At the MACE-MPA-0 (machine-learned potential) level, Al2In2PAsSb2 in Cm (-1.5% [100] uniaxial strain, lateral dimensions fixed) (remark: without LO-TO splitting) shows a maximum zone-center phonon frequency (no LO-TO splitting) of 344 1/cm.

According to GGA-PBEsol, SnSi7 in Amm2 (remark: without LO-TO splitting) has a maximum zone-center phonon frequency (no LO-TO splitting) of 487 1/cm.

According to GGA-PBEsol, Ti3Zn2Ga in P4/mmm (remark: without LO-TO splitting) has a maximum zone-center phonon frequency (no LO-TO splitting) of 264 1/cm.

According to GGA-PBEsol, CsKHgSe2 in I-4m2 (remark: without LO-TO splitting) has a maximum zone-center phonon frequency (no LO-TO splitting) of 226 1/cm.

According to r²SCAN, Pt3Au2 in P-3m1 (ε_biax = +3% in the (11-20) plane) (remark: without LO-TO splitting) has a maximum zone-center phonon frequency (no LO-TO splitting) of 132 1/cm.

At the N12 level, In3Al2P2Sb3 in R3m (ε_[1-100] = +3%, uniaxial) (remark: without LO-TO splitting) shows a maximum zone-center phonon frequency (no LO-TO splitting) of 424 1/cm.

According to r²SCAN, K2MgPbTe4 in I-42m (remark: without LO-TO splitting) has a maximum zone-center phonon frequency (no LO-TO splitting) of 241 1/cm.

According to r²SCAN, dicobalt carbide (Co2C) in Pnnm (ε_[100] = +1.2%, uniaxial) (remark: without LO-TO splitting) has a maximum zone-center phonon frequency (no LO-TO splitting) of 687 1/cm.

According to HISS, WAl5 in R32 (remark: without LO-TO splitting) has a maximum zone-center phonon frequency (no LO-TO splitting) of 420 1/cm.

According to GGA-PBEsol, ScW5 in Cmmm (remark: without LO-TO splitting) has a maximum zone-center phonon frequency (no LO-TO splitting) of 299 1/cm.

At the GGA-PBEsol level, LaNiGe in I41md (remark: without LO-TO splitting) shows a maximum zone-center phonon frequency (no LO-TO splitting) of 248 1/cm.

At the MACE-MPA-0 (machine-learned potential) level, Ga3AlAsP3 in Pm (remark: without LO-TO splitting) shows a maximum zone-center phonon frequency (no LO-TO splitting) of 407 1/cm.